Computed values

Calculations on the reaction Rh(EtCp)(cod)* → Rh(EtCp)* + cod* on Rh(111) precovered with 1.3 (EtCp) per nm² (1.57 nm² cell, cod: 1,5-cyclooctadiene) with harmonic transition-state theory on r²SCAN+rVV10//rev-vdW-DF2 (remark: the same calculation in rev-vdW-DF2 missed its lab check on clean surfaces' barriers; any barrier to entering the layer is left out; DFT didn't follow the whole path; the slab's lower magnetic state isn't used; may be too fast, as any rise to the separated fragments isn't counted) yield a log10 of the unblocked reaction probability per gas-surface encounter at 300 °C (no blocking by the layer) of -3.5.
With harmonic transition-state theory on RPBE//rev-vdW-DF2, we obtain for Ru(acac)2(CO)₂* → Ru(CH₃C(O)CHC(CH₂)O)(acac)(CO)₂* + H* on B-modified Ru(0001) (B coverage 23.9 nm⁻²) (1.59 nm² cell, acac: acetylacetonate) (remark: the surface itself rearranges; the search may have missed a lower arrangement of the layer; may be too fast, as any rise to the separated fragments isn't counted) a log10 of the reactive sticking coefficient at 300 °C of -22.6.
With harmonic transition-state theory on optB88-vdW//rev-vdW-DF2, we obtain for IrCl(CO)₃* → Ir(CO)₃* + Cl* on Ir(111) already carrying 5.8 × 10¹⁴ NH/cm² (1.03 nm² cell) (remark: the same calculation in rev-vdW-DF2 missed its lab check on clean surfaces' barriers; the saddle has no imaginary mode on a rigid slab; may be too fast, as any rise to the separated fragments isn't counted) a log10 of the unblocked reaction probability per gas-surface encounter at 300 °C (no blocking by the layer) of 0.0.
Calculations on dissociation of adsorbed Si₃H₈ into SiH₃SiH₂SiH₂* and H* on Si-terminated MoSi₂(112) (tetragonal phase) bearing 9.7 CO per nm² (1.24 nm² cell) with harmonic transition-state theory on RPBE//rev-vdW-DF2 (remark: the layer has a lower arrangement that the search missed; the surface itself rearranges; counts from the reactant's rearranged layer; the top may be too high, as its layer is in a higher form than the reactant's; may include a further rebuilding of the surface; any barrier to entering the layer is left out) yield a log10 of the unblocked reaction probability per gas-surface encounter at 300 °C (no blocking by the layer) of -27.3.